Computed values

According to PET-OMat-S (machine-learned potential), orthorhombic SrCaCo4Ge4 (strontium calcium cobalt germanide) (Cmmm) has a bulk modulus of 80 GPa.

According to MACE-MPA-0 (machine-learned potential), monoclinic Pb2ZrTiO6 (lead zirconium titanium oxide) (Pm) (remark: doubtful: it relaxed to a cell whose proportions differ from the given one's by over 8%) has a bulk modulus of 44 GPa. Experiment gives PbZr0.5Ti0.5O3 (alloy) a bulk modulus of 76 GPa (ceramic, sample possibly porous).

According to rVV10, triclinic ordered InI0.5Br0.5 (P-1) has a bulk modulus of 13 GPa.

According to LDA, monoclinic ordered NbAs0.75P0.25 (C2) has a bulk modulus of 192 GPa.

At the PBEsol level, cubic Mg3GeO (Pm-3m) shows a bulk modulus of 80 GPa.

According to LDA, monoclinic In2GaAlP3Bi (Cm) has a bulk modulus of 66 GPa.

At the LDA level, rhombohedral ordered InP0.5Sb0.5 (R3m) shows a bulk modulus of 56 GPa.

At the PET-OMat-S (machine-learned potential) level, rhombohedral MgIn2P2 (magnesium indium phosphide) (R-3m) shows a bulk modulus of 54 GPa.